First-principles data

| Formula | System | Method | Remark | Result |
|---|---|---|---|---|
| OH-terminated wz-CoO(0001), 5.7 bridge-bonded OH per nm², a model for cobalt's native oxide | reaction RuCpEt(CO)2 → Ru(C5H5)(CO)2* + Et* (RuCpEt(CO)2 = dicarbonyl(cyclopentadienyl)(ethyl)ruthenium), simulation cell cross-section 1.40 nm² | r2SCAN+rVV10 | this method missed its lab check on barriers; a lower path may exist; the saddle may be that of another motion | barrier height measured from the adsorbed state 1.76 eV; saddle-point energy relative to the isolated reactants 0.89 eV |
| H/Si(110) (1 H on each first-layer Si) | reaction Si-H* + Si3H8 → Si-SiH2(SiH3)* + SiH4, simulation cell cross-section 1.25 nm² | r2SCAN+rVV10 | this method missed its lab check on barriers | barrier height measured from the adsorbed state 2.42 eV; saddle-point energy relative to the isolated reactants 2.09 eV |
| a-HfO2 with a surface OH coverage of 6.7 per nm² | reaction O-H* + Si3H8 → O-SiH2(SiH3)* + SiH4, simulation cell cross-section 1.19 nm² | optB88-vdW//r2SCAN+rVV10 | r2SCAN+rVV10 missed its lab check on barriers; one patch of a glass that a learned potential made | barrier height measured from the adsorbed state 1.25 eV; saddle-point energy relative to the isolated reactants 0.37 eV |
| 4H-SiC(0001), with one H on each top Si atom | reaction Si-H* + Hf(MeCp)2Me(OMe) → Si-Hf(MeCp)2(OMe)* + CH4 (Hf(MeCp)2Me(OMe) = methoxo(methyl)bis(methylcyclopentadienyl)hafnium), 0.98 nm² cell | HSE06-D3(BJ)//r2SCAN+rVV10 | r2SCAN+rVV10 missed its lab check on barriers; a lower path may exist; on the hexagonally stacked one of this polytype's two terraces | barrier height measured from the adsorbed state 2.35 eV; saddle-point energy relative to the isolated reactants 1.53 eV |
| bare Ru(10-10) | reaction MoCl5 → MoCl4* + Cl*, 0.92 nm² cell | rev-vdW-DF2//r2SCAN+rVV10 | r2SCAN+rVV10 missed its lab check on barriers; its electronic state is in doubt; r2SCAN+rVV10's magnetism here may be an artefact | barrier height measured from the adsorbed state 0.23 eV; saddle-point energy relative to the isolated reactants -6.74 eV |
| bare W(110) surface | reaction Mo(C6H6)2 → C12H11Mo* + H* (by C-H scission) at a full inhibitor layer of acetylacetone (enol) (bound by Hacac → C5H7O2* + ½ H2; 2.7 per nm²), simulation cell cross-section 1.48 nm² | rev-vdW-DF2//r2SCAN+rVV10 | not checked against measurements; an unconfirmed saddle; the top may be a constrained point on the way into the layer | barrier height measured from the adsorbed state 3.25 eV |
| β-Si3N4(0001) with 6.0 OH and 6.0 NH per nm², carrying the product of O-H* + Ru(EtCp)(NC4H4) → O-Ru(EtCp)* + pyrrole | reaction Ru(EtCp)* + H2 → RuH* + EtCpH, simulation cell cross-section 1.50 nm² | ωB97M-V//r2SCAN+rVV10 | not checked against measurements; a spin crossing wasn't calculated; the saddle may be that of another motion; the slab has a lower form | barrier height measured from the adsorbed state 4.76 eV; saddle-point energy relative to the isolated reactants 4.17 eV |
| α-cristobalite SiO2(101) with 4.9 NH2 per nm² | reaction N-H* + Ru(tmm)(CO)3 → N-Ru(CO)3(tmm·H)* (Ru(tmm)(CO)3 = tricarbonyl(trimethylenemethane)ruthenium), 1.63 nm² cell | optB88-vdW//r2SCAN+rVV10 | r2SCAN+rVV10 missed its lab check on barriers; a lower path may exist; the slab has a lower form; the surface is metastable, as it has a lower form | barrier height measured from the adsorbed state 1.04 eV; saddle-point energy relative to the isolated reactants 0.35 eV |
| bare C54-TiSi2(001) slab | reaction C4H12NSi* + H2O → C4H13NSi + OH* at a full inhibitor layer of bis(dimethylamino)dimethylsilane (bound by SiMe2(NMe2)2 → SiC4H12N* + C2H6N*; 1.3 per nm²), simulation cell cross-section 1.57 nm² | rev-vdW-DF2//r2SCAN+rVV10 | r2SCAN+rVV10 missed its lab check on layers' densities and losses; the slab has a lower form | barrier height measured from the adsorbed state 0.55 eV; saddle-point energy relative to the isolated reactants -0.12 eV; reaction energy to the adsorbed products, relative to the separated reactants -1.14 eV; ΔE_rxn (separated reactants → separated products) 0.02 eV; desorption energy E_des of the gas-phase product 1.16 eV |
| bare Pt(111) surface | reaction C5H7O2* + H2 → Hacac + H* at a full inhibitor layer of acetylacetone (enol) (bound by Hacac → C5H7O2* + ½ H2; 2.4 per nm²), simulation cell cross-section 1.67 nm² | optB88-vdW//r2SCAN+rVV10 | r2SCAN+rVV10 missed its lab check on layers' densities and losses; the saddle may be that of another motion | barrier height measured from the adsorbed state 0.54 eV; saddle-point energy relative to the isolated reactants 0.44 eV; max ΔE‡ from a minimum on the path 0.92 eV |
| clean TiN(100) | reaction LaCp3 → C15H14La* + H* (by C-H scission, with the H going to the surface's N; LaCp3 = tris(cyclopentadienyl)lanthanum), simulation cell cross-section 1.16 nm² | optB88-vdW//r2SCAN+rVV10 | r2SCAN+rVV10 missed its lab check on barriers | barrier height measured from the adsorbed state 0.89 eV; saddle-point energy relative to the isolated reactants -0.41 eV |
| hydroxylated monoclinic ZrO2(-111), with 4.5 bridging OH per nm², carrying the product of O-H* + Ru(dmpd)2 → O-Ru(dmpd)* + Hdmpd | reaction Ru(dmpd)* + H2 → RuH(dmpd)* + H* (with that H on an atom that held the fragment), simulation cell cross-section 1.33 nm² | ωB97M-V//r2SCAN+rVV10 | not checked against measurements; includes a rearrangement of the surface; the precursor's own reaction is doubtful | barrier height measured from the adsorbed state 0.84 eV |
| a-MoO3 surface (4.1 OH nm⁻²) representing the native oxide of molybdenum | reaction C2H3O2* + H2 → AcOH + H* at a full inhibitor layer of acetic acid (bound by AcOH + OH* → C2H3O2* + H2O; 4.1 per nm²), simulation cell cross-section 1.46 nm² | r2SCAN+rVV10 | this method missed its lab check on layers' densities and losses; from a constrained structure, not a true saddle; one patch of a glass that a learned potential made; the reference surface relaxed to a lower form | barrier height measured from the adsorbed state 1.27 eV; saddle-point energy relative to the isolated reactants 1.20 eV |
| bare Co(0001) | reaction Ru(chd)(CO)3 → C9H7O3Ru* + H* (by C-H scission; Ru(chd)(CO)3 = tricarbonyl(1,3-cyclohexadiene)ruthenium), 0.84 nm² cell | rev-vdW-DF2//r2SCAN+rVV10 | r2SCAN+rVV10 missed its lab check on barriers; a higher saddle may lie on the way; a lower path may exist | barrier height measured from the adsorbed state 0.54 eV; saddle-point energy relative to the isolated reactants -2.06 eV |
| (2×1)-reconstructed Si0.5Ge0.5(100) with each dimer atom capped by one H | reaction Si-H* + HfCp(NMe2)3 → Si-NMe2* + HfH(C5H5)(NMe2)2 (HfCp(NMe2)3 = (cyclopentadienyl)tris(dimethylamido)hafnium), simulation cell cross-section 1.22 nm² | optB88-vdW//r2SCAN+rVV10 | r2SCAN+rVV10 missed its lab check on barriers; one random arrangement of the alloy | barrier height measured from the adsorbed state 0.89 eV; saddle-point energy relative to the isolated reactants 0.02 eV |
| Cu2O(100) with 5.6 bridging OH per nm² (a model of copper's native oxide), carrying the product of MoCp2H2 → MoH(C5H5)2* + H* | reaction MoH(C5H5)2* + H2 → MoH2(C5H5)* + CpH, simulation cell cross-section 1.43 nm² | optB88-vdW//r2SCAN+rVV10 | not checked against measurements | barrier height measured from the adsorbed state 2.04 eV; saddle-point energy relative to the isolated reactants 1.93 eV; reaction energy to the adsorbed products, relative to the separated reactants 0.53 eV; ΔE_rxn (separated reactants → separated products) 1.59 eV; desorption energy E_des of the gas-phase product 1.06 eV |
| amorphous WO3, OH coverage 4.1 nm⁻² (native WOx model) | reaction Mo(PhEt)2 → C16H19Mo* + H* (by C-H scission; Mo(PhEt)2 = bis(ethylbenzene)molybdenum), simulation cell cross-section 1.46 nm² | HSE06-D3(BJ)//r2SCAN+rVV10 | r2SCAN+rVV10 missed its lab check on barriers; a lower path may exist; an electron probably moves on adsorption; its electronic state is in doubt; one patch of a glass that a learned potential made; the adsorbed molecule is an ion | barrier height measured from the adsorbed state 3.82 eV |
| clean NiAl(110) | reaction Ru(EtCp)2 → Ru(EtCp)* + EtCp* (Ru(EtCp)2 = bis(ethylcyclopentadienyl)ruthenium), simulation cell cross-section 0.92 nm² | rev-vdW-DF2//r2SCAN+rVV10 | r2SCAN+rVV10 missed its lab check on barriers; a lower path may exist; crowded by its periodic images | barrier height measured from the adsorbed state 1.91 eV; saddle-point energy relative to the isolated reactants 1.05 eV |
| a-Ta2O5 with a surface OH coverage of 4.7 per nm² | reaction Mo(MeCp)(CO)2(NO) → Mo(CO)2(NO)* + MeCp* (Mo(MeCp)(CO)2(NO) = dicarbonyl(methylcyclopentadienyl)(nitrosyl)molybdenum), simulation cell cross-section 1.27 nm² | rev-vdW-DF2//r2SCAN+rVV10 | r2SCAN+rVV10 missed its lab check on barriers; one patch of a glass that a learned potential made; the saddle may be that of another motion; the slab has a lower form | barrier height measured from the adsorbed state 1.94 eV; saddle-point energy relative to the isolated reactants 0.84 eV |
| clean distorted cubic-phase TaN(100) | reaction Si(nPr)(OMe)3 → C6H15O3Si* + H* (by C-H scission, with the H going to the surface's N; Si(nPr)(OMe)3 = trimethoxy(propyl)silane), simulation cell cross-section 1.54 nm² | optB88-vdW//r2SCAN+rVV10 | r2SCAN+rVV10 missed its lab check on barriers; a structure isn't fully relaxed; its electronic state is in doubt; the ideal slab's distortion is peculiar to this cell | barrier height measured from the adsorbed state 1.70 eV; saddle-point energy relative to the isolated reactants -1.33 eV |
| bare Cu(111) surface | reaction C6H9* + H2O → BuCCH + OH* at a full inhibitor layer of 1-hexyne (bound by BuCCH → C6H9* + ½ H2; 6.1 per nm²), simulation cell cross-section 1.48 nm² | r2SCAN+rVV10 | this method missed its lab check on layers' densities and losses; includes a rearrangement of the surface | barrier height measured from the adsorbed state 0.72 eV |
| AlN(0001), with NH2 on three in four of the top Al atoms and NH3 on the rest, carrying the product of N-H* + Ru(EtCp)(dmpd) → N-Ru(EtCp)* + Hdmpd | reaction Ru(EtCp)* + H2 → RuH* + EtCpH, 1.00 nm² cell | HSE06-D3(BJ)//r2SCAN+rVV10 | not checked against measurements; a lower path may exist; a structure isn't fully relaxed; the polar slab has an unscreened field; the precursor's own reaction is doubtful; the saddle covers only part of the step; the saddle may be that of another motion | barrier height measured from the adsorbed state 2.12 eV; saddle-point energy relative to the isolated reactants 1.98 eV |
| amorphous InGaZnO4 with 6.9 OH per nm² | reaction Hf(NEtMe)4 → Hf(NEtMe)3* + NEtMe* (Hf(NEtMe)4 = tetrakis(ethylmethylamido)hafnium), 2.33 nm² cell | r2SCAN+rVV10 | this method missed its lab check on barriers; a higher saddle may lie on the way; a lower path may exist; includes a rearrangement of the surface; one patch of a glass that a learned potential made; the adsorbed molecule has a nearly broken bond; the slab has a lower form | barrier height measured from the adsorbed state 1.11 eV |
| a-Al2O3 with a surface OH coverage of 7.2 per nm² | reaction O-H* + Si3H8 → O-SiH(SiH3)2* + H2, simulation cell cross-section 1.11 nm² | r2SCAN+rVV10 | this method missed its lab check on barriers; a higher saddle may lie on the way; an unconfirmed saddle; includes a surface proton's move; one patch of a glass that a learned potential made; other bonds change too; the slab has a lower form | barrier height measured from the adsorbed state 1.17 eV |
| hydroxylated hexagonal La2O3(0001), with 10.0 OH per nm² | reaction [C6H6N]* + MoCl5 → Cl* + [C6H6N]MoCl4 at a full inhibitor layer of aniline (bound by aniline + OH* → C6H6N* + H2O; 3.3 per nm²), less one molecule per cell,, 1.20 nm² cell | rev-vdW-DF2//r2SCAN+rVV10 | not checked against measurements; the adsorbed precursor is ionized, so this holds only at about one per cell; the slab has a lower form; the surface has many forms, and lower ones may exist | barrier height measured from the adsorbed state 0.15 eV |
| native-oxide model for ruthenium consisting of a disordered RuO2 layer on Ru(0001) with 3.8 OH per square nanometre | reaction O-H* + CoCp2 → O-Co(C5H5)* + CpH (CoCp2 = bis(cyclopentadienyl)cobalt), simulation cell cross-section 1.57 nm² | r2SCAN+rVV10 | this method missed its lab check on barriers; crowded by its periodic images; one patch of a glass that a learned potential made; the adsorbed molecule is an ion | barrier height measured from the adsorbed state 2.27 eV |
| bare Mo(110) surface | reaction C5H14NSi* → CH2* + C4H12NSi* at a full inhibitor layer of (dimethylamino)trimethylsilane (bound by SiMe3(NMe2) → SiC5H14N* + ½ H2; 2.0 per nm²), simulation cell cross-section 1.54 nm² | rev-vdW-DF2//r2SCAN+rVV10 | r2SCAN+rVV10 missed its lab check on layers' densities and losses | E_a 0.26 eV |
| Ge(100)-(2×1):H with one H per dimer atom | reaction Ge-H* + Si2H6 → Ge-SiH2(SiH3)* + H2, simulation cell cross-section 1.28 nm² | optB88-vdW//r2SCAN+rVV10 | r2SCAN+rVV10 missed its lab check on barriers; other bonds change too | barrier height measured from the adsorbed state 1.55 eV; saddle-point energy relative to the isolated reactants 1.09 eV |
| clean tetragonal W2N(001) with a β-Mo2N-type structure | reaction Hf(NMe2)4 → C8H23HfN4* + H* (by C-H scission, on the surface's metal atoms; Hf(NMe2)4 = tetrakis(dimethylamido)hafnium), simulation cell cross-section 1.46 nm² | RPBE//r2SCAN+rVV10 | r2SCAN+rVV10 missed its lab check on barriers; its electronic state is in doubt; the slab has a lower form | barrier height measured from the adsorbed state 0.55 eV; saddle-point energy relative to the isolated reactants -0.03 eV |